First-principles data

a-Si3N4 surface bearing 4.3 NH2 groups and 4.3 NH groups per nm², reaction tBuCOOH → O2CtBu* + H* (by O-H scission, opening one of the surface's Si-N bonds; tBuCOOH = pivalic acid), 1.16 nm² supercell, gas pressure 10 Pa by transition-state theory on rev-vdW-DF2//r2SCAN+rVV10 (remark: this method missed its lab check on sticking probabilities; its edge-sharing tetrahedra may be unusually reactive; one patch of a glass that a learned potential made; the product can fall back, so it assumes a further step that takes 1 s; the slab has a lower form) -> log10 of net reaction events per site per second at 150 °C, disregarding competing reactions 0.4, log10 of net reaction events per site per second at 250 °C, disregarding competing reactions -2.3, log10 of net reaction events per site per second at 350 °C, disregarding competing reactions -4.1, log10 of net reaction events per site per second at 450 °C, disregarding competing reactions -5.4
amorphous Si2N2O surface terminated with 1.7 NH2, 3.4 OH and 3.4 NH groups per nm², reaction N-H* + B2H6 → N-B2H5* + H2, 1.18 nm² supercell, gas pressure 10 Pa by transition-state theory on ωB97M-V//r2SCAN+rVV10 (remark: r2SCAN+rVV10 missed its lab check on sticking probabilities; a lower path may exist; its edge-sharing tetrahedra may be unusually reactive; one patch of a glass that a learned potential made; other bonds change too; the slab has a lower form; with estimated vibrations) -> log10 of net reaction events per site per second at 150 °C, disregarding competing reactions -11.3, log10 of net reaction events per site per second at 250 °C, disregarding competing reactions -8.9, log10 of net reaction events per site per second at 350 °C, disregarding competing reactions -7.3, log10 of net reaction events per site per second at 450 °C, disregarding competing reactions -6.1
a-SiO2 with a surface OH coverage of 4.1 per nm², reaction O-H* + HfCp(NMe2)3 → O-Hf(C5H5)(NMe2)2* + HNMe2 (HfCp(NMe2)3 = (cyclopentadienyl)tris(dimethylamido)hafnium) at a full inhibitor layer of trimethoxy(propyl)silane (bound by Si(nPr)(OMe)3 + H* → SiC5H13O2* + CH4O; 2.8 per nm²), 1.45 nm² supercell, gas pressure 10 Pa by transition-state theory on rev-vdW-DF2//r2SCAN+rVV10 (remark: not checked against measurements; a higher saddle may lie on the way; a spectator ligand has slipped on or left its metal; no saddle was found; one patch of a glass that a learned potential made; the products lie above the transition state; the slab has a lower form; with estimated vibrations) -> log10 of net reaction events per site per second at 150 °C, disregarding competing reactions -38.9, log10 of net reaction events per site per second at 250 °C, disregarding competing reactions -32.2, log10 of net reaction events per site per second at 350 °C, disregarding competing reactions -27.7
clean Cu(111) surface, reaction [C12H28NSi]* + HfCl4 → Cl* + [C12H28NSi]HfCl3* at a full inhibitor layer of (dimethylamino)dimethyl(octyl)silane (bound by SiMe2(nOct)(NMe2) → SiC12H28N* + ½ H2; 1.3 per nm²), 1.48 nm² supercell, gas pressure 10 Pa by transition-state theory on r2SCAN+rVV10 (remark: not checked against measurements; the product can fall back, so it assumes a further step that takes 1 s; with estimated vibrations) -> log10 of net reaction events per site per second at 150 °C, disregarding competing reactions -17.3, log10 of net reaction events per site per second at 250 °C, disregarding competing reactions -16.3, log10 of net reaction events per site per second at 350 °C, disregarding competing reactions -15.6
bare Ru(0001), reaction [C4H9S]* + HfCp2Cl2 → Cl* + [C4H9S]Hf(C5H5)2Cl (HfCp2Cl2 = dichlorobis(cyclopentadienyl)hafnium) at a full inhibitor layer of butanethiol (bound by BuSH → C4H9S* + ½ H2; 5.7 per nm²), less one molecule per cell,, 1.57 nm² cell, gas at 10 Pa by transition-state theory on optB88-vdW//r2SCAN+rVV10 (remark: not checked against measurements; a higher saddle may lie on the way; from a constrained structure, not a true saddle; with estimated vibrations) -> log10 of net reaction events per site per second at 150 °C, disregarding competing reactions -30.8, log10 of net reaction events per site per second at 250 °C, disregarding competing reactions -25.4, log10 of net reaction events per site per second at 350 °C, disregarding competing reactions -21.6
amorphous TiO2 with 4.1 OH per nm², reaction [C6H5N]H* + Ru(EtCp)2 → [C6H5N]Ru(EtCp)* + EtCpH (Ru(EtCp)2 = bis(ethylcyclopentadienyl)ruthenium) at a full inhibitor layer of aniline (bound by aniline + OH* → C6H6N* + H2O; 2.7 per nm²), less one molecule per cell,, 1.46 nm² cell, gas at 10 Pa by transition-state theory on r2SCAN+rVV10 (remark: not checked against measurements; an unconfirmed saddle; one patch of a glass that a learned potential made; the separated products may be too high; with estimated vibrations) -> log10 of net reaction events per site per second at 150 °C, disregarding competing reactions -15.2, log10 of net reaction events per site per second at 250 °C, disregarding competing reactions -12.4, log10 of net reaction events per site per second at 350 °C, disregarding competing reactions -10.4
TiN (100), bare, reaction [C4H7O]* + Ru(dmbd)(CO)3 → [C4H7O]Ru(dmbd)(CO)2* + CO (Ru(dmbd)(CO)3 = tricarbonyl(2,3-dimethylbutadiene)ruthenium) at a full inhibitor layer of butanal (bound by butanal → C4H7O* + ½ H2; 5.6 per nm²), less one molecule per cell,, 1.78 nm² supercell, gas pressure 10 Pa by transition-state theory on rev-vdW-DF2//r2SCAN+rVV10 (remark: not checked against measurements; from a constrained structure, not a true saddle; its electronic state is in doubt; the final products' energy is unknown; with estimated vibrations) -> log10 of net reaction events per site per second at 150 °C, disregarding competing reactions -44.9, log10 of net reaction events per site per second at 250 °C, disregarding competing reactions -37.0, log10 of net reaction events per site per second at 350 °C, disregarding competing reactions -31.6
a-Al2O3 with a surface OH coverage of 7.2 per nm², reaction [C2H3O2]* + AlMe2(OiPr) → Me* + [C2H3O2]AlMe(OiPr)* (AlMe2(OiPr) = isopropoxodimethylaluminium) at a full inhibitor layer of acetic acid (bound by AcOH + OH* → C2H3O2* + H2O; 5.4 per nm²), 1.11 nm² supercell, gas pressure 10 Pa by transition-state theory on HSE06-D3(BJ)//r2SCAN+rVV10 (remark: not checked against measurements; one patch of a glass that a learned potential made; the product can fall back, so it assumes a further step that takes 1 s; the reference layer relaxed to a lower form; the slab has a lower form; with estimated vibrations) -> log10 of net reaction events per site per second at 150 °C, disregarding competing reactions -21.8, log10 of net reaction events per site per second at 250 °C, disregarding competing reactions -21.2, log10 of net reaction events per site per second at 350 °C, disregarding competing reactions -20.8
clean W(110) surface, reaction Hf(NO3)4 → HfN4O12* (with its ring open) at a full inhibitor layer of acetic acid (bound by AcOH → C2H3O2* + ½ H2; 7.4 per nm²), 1.48 nm² supercell, gas pressure 10 Pa by transition-state theory on optB88-vdW//r2SCAN+rVV10 (remark: not checked against measurements; a higher saddle may lie on the way; an unconfirmed saddle; its electronic state is in doubt; other bonds change too; the adsorbed precursor is ionized, so this holds only at about one per cell; the inhibitors move aside, over an unknown barrier; with estimated vibrations) -> log10 of net reaction events per site per second at 150 °C, disregarding competing reactions 4.1, log10 of net reaction events per site per second at 250 °C, disregarding competing reactions 4.0, log10 of net reaction events per site per second at 350 °C, disregarding competing reactions 3.5
OH-covered Cu2O(100) (5.6 bridging OH per nm²), a model for native Cu oxide, reaction O-H* + HfCpCl3 → O-HfCl3* + CpH (HfCpCl3 = trichloro(cyclopentadienyl)hafnium), 1.43 nm² supercell, gas pressure 10 Pa by transition-state theory on r2SCAN+rVV10 (remark: this method missed its lab check on sticking probabilities; includes a rearrangement of the surface; with estimated vibrations) -> log10 of net reaction events per site per second at 150 °C, disregarding competing reactions 2.3, log10 of net reaction events per site per second at 250 °C, disregarding competing reactions 3.3, log10 of net reaction events per site per second at 350 °C, disregarding competing reactions 2.6, log10 of net reaction events per site per second at 450 °C, disregarding competing reactions 2.0
a-HfO2 with a surface OH coverage of 6.7 per nm², reaction O-H* + HfCp(OMe)3 → O-Hf(C5H5)(OMe)2* + MeOH (HfCp(OMe)3 = (cyclopentadienyl)trimethoxohafnium), 1.19 nm² supercell, gas pressure 10 Pa by transition-state theory on ωB97M-V//r2SCAN+rVV10 (remark: r2SCAN+rVV10 missed its lab check on sticking probabilities; includes a surface proton's move; one patch of a glass that a learned potential made) -> log10 of net reaction events per site per second at 150 °C, disregarding competing reactions 1.3, log10 of net reaction events per site per second at 250 °C, disregarding competing reactions 3.9, log10 of net reaction events per site per second at 350 °C, disregarding competing reactions 4.1, log10 of net reaction events per site per second at 450 °C, disregarding competing reactions 4.0
clean Mo(110) surface, reaction MoCl5 → MoCl4* + Cl* at a full inhibitor layer of aniline (bound by aniline → C6H6N* + ½ H2; 2.6 per nm²), 1.54 nm² supercell, gas pressure 10 Pa by transition-state theory on r2SCAN+rVV10 (remark: not checked against measurements; each molecule is taken to wait as the bound ion; from a constrained structure, not a true saddle; the adsorbed precursor is ionized, so this holds only at about one per cell; the inhibitors move aside, over an unknown barrier; the top may be a constrained point on the way into the layer; with estimated vibrations) -> log10 of net reaction events per site per second at 250 °C, disregarding competing reactions -11.9, log10 of net reaction events per site per second at 400 °C, disregarding competing reactions -6.6, log10 of net reaction events per site per second at 550 °C, disregarding competing reactions -3.7
hydroxylated monoclinic ZrO2(-111) with 4.5 bridging OH nm⁻², reaction MoCl5 → MoCl4* + Cl* at a full inhibitor layer of (dimethylamino)trimethylsilane (bound by SiMe3(NMe2) + H* → SiC3H9* + C2H7N; 3.0 per nm²), 1.33 nm² supercell, gas pressure 10 Pa by transition-state theory on rev-vdW-DF2//r2SCAN+rVV10 (remark: not checked against measurements; from a constrained structure, not a true saddle; in the adsorbed product the ligand only bridges to the surface; the product can fall back, so it assumes a further step that takes 1 s; the top may be a constrained point on the way into the layer; with estimated vibrations) -> log10 of net reaction events per site per second at 250 °C, disregarding competing reactions -16.7, log10 of net reaction events per site per second at 400 °C, disregarding competing reactions -16.1, log10 of net reaction events per site per second at 550 °C, disregarding competing reactions -15.7
Si(100)-(2×1), with one H on each dimer atom, reaction Si-H* + Ge2H6 → Si-GeH2(GeH3)* + H2, 1.18 nm² cell, gas at 10 Pa by transition-state theory on ωB97M-V//r2SCAN+rVV10 (remark: r2SCAN+rVV10 missed its lab check on sticking probabilities; an upper limit; with estimated vibrations) -> log10 of net reaction events per site per second at 150 °C, disregarding competing reactions -27.4, log10 of net reaction events per site per second at 250 °C, disregarding competing reactions -21.9, log10 of net reaction events per site per second at 350 °C, disregarding competing reactions -18.2, log10 of net reaction events per site per second at 450 °C, disregarding competing reactions -15.5
clean Co(0001) surface, reaction Ru(C6H6)(chd) → C12H13Ru* + H* (by C-H scission; Ru(C6H6)(chd) = (benzene)(1,3-cyclohexadiene)ruthenium), 0.84 nm² supercell, gas pressure 10 Pa by transition-state theory on rev-vdW-DF2//r2SCAN+rVV10 (remark: this method missed its lab check on sticking probabilities; a higher saddle may lie on the way; assumes that the H is carried off; crowded by its periodic images; the adsorbed molecule has a nearly broken bond) -> log10 of net reaction events per site per second at 150 °C, disregarding competing reactions 0.8, log10 of net reaction events per site per second at 250 °C, disregarding competing reactions 3.1, log10 of net reaction events per site per second at 350 °C, disregarding competing reactions 4.0, log10 of net reaction events per site per second at 450 °C, disregarding competing reactions 4.1
Si0.5Ge0.5(100)(2×1) at 1 ML H coverage (one H on each dimer atom), reaction Mo(CO)6 → Mo(CO)5* + CO, 1.22 nm² supercell, gas pressure 10 Pa by transition-state theory on HSE06-D3(BJ)//r2SCAN+rVV10 (remark: r2SCAN+rVV10 missed its lab check on sticking probabilities; one random arrangement of the alloy) -> log10 of net reaction events per site per second at 150 °C, disregarding competing reactions -9.0, log10 of net reaction events per site per second at 250 °C, disregarding competing reactions -7.1, log10 of net reaction events per site per second at 350 °C, disregarding competing reactions -5.8, log10 of net reaction events per site per second at 450 °C, disregarding competing reactions -4.8